Computed values

transition-state theory on r2SCAN+rVV10 predicts that tricarbonyl(trimethylenemethane)ruthenium adsorbed on a full inhibitor layer of butylphosphonic acid (bound by BuPO3H2 + OH* → PC4H10O3* + H2O; 5.4 per nm²), less one molecule per cell, on a-Al2O3 slab with 7.2 surface OH per nm² (in-plane cell area 1.11 nm²) (remark: not checked against measurements; one patch of a glass that a learned potential made; the reference layer relaxed to a lower form; the slab has a lower form; with estimated vibrations) has an Arrhenius Ea for molecular desorption at 250 °C of 0.48 eV, a log₁₀ of the Arrhenius prefactor for desorption of the intact molecule, in s⁻¹, at 250 °C of 17.6, a log10[k_des,mol (s⁻¹)] at 150 °C of 11.8 and a log10[k_des,mol (s⁻¹)] at 250 °C of 12.9.
transition-state theory on ωB97M-V//r2SCAN+rVV10 gives bis(cyclopentadienyl)ruthenium adsorbed on a full inhibitor layer of butylphosphonic acid (bound by BuPO3H2 + OH* → PC4H10O3* + H2O; 3.4 per nm²) on a-SiO2 slab with 4.1 surface OH per nm² (in-plane cell area 1.45 nm²) (remark: not checked against measurements; one patch of a glass that a learned potential made; the slab has a lower form; with estimated vibrations) an Arrhenius Ea for molecular desorption at 250 °C of 0.80 eV, a log10[k_des,mol (s⁻¹)] at 150 °C of 6.7, a log10[k_des,mol (s⁻¹)] at 250 °C of 8.6 and a log10[k_des,mol (s⁻¹)] at 350 °C of 9.8.